Calculated properties

At the HSE06 hybrid DFT level, a Br substitutional on Se (BrSe) (site 1 of 5) in a sheet of NbW4S5Se5 (1 in 10) (remark: doubtful) shows a work function of 5.53 eV.
At the r2SCAN-L level, the (101) surface of Sc2TiRh3 (space group P4/mmm) (11.9 Å film) shows a work function of 3.51 eV.
According to optB88-vdW, the (10-10) surface of Sc3ZnN (space group R-3c) (3.5 Å film) has a work function of 2.07 eV.
At the GGA-PBEsol level, the (110) facet of Mg2Y3Au2AgIn (space group Amm2) (3.8 Å film) shows a work function of 3.33 eV.
According to r2SCAN+SOC, the (110) facet of Rh4PtGa5 (space group P4/mmm) (8.3 Å film) has a work function of 4.82 eV.
At the r2SCAN meta-GGA level, the (101) facet of Ta3NbMn2 (space group P4/mmm) (11.7 Å film) shows a work function of 4.02 eV.
At the HSE06 hybrid DFT level, the (010) facet of Hf5TaC6 (space group C2/m) (4.9 Å film) shows a work function of 3.48 eV.
At the vdW-DF level, the (10-10) facet of ZrPdSn (space group P6_3/mmc) (12.1 Å film) shows a work function of 4.52 eV.
At the TM level, the (010) surface of Hf2TiMoN2 (space group Amm2) (7.5 Å film) shows a work function of 3.85 eV.
At the r2SCAN+SOC level, the (0001) facet of Pt2Ag (space group P-3m1) (14.0 Å film) (remark: doubtful) shows a work function of 5.83 eV.
At the r2SCAN meta-GGA level, a slab cut parallel to the (110) plane of Sc3BC3 (about 12 Å thick (on the ordered crystal's own axes), with Hf for the outermost Sc) shows a work function of 3.57 eV.
According to SOGGA, the (111) facet of Ni2As (space group Fm-3m) (12.5 Å film) has a work function of 4.71 eV.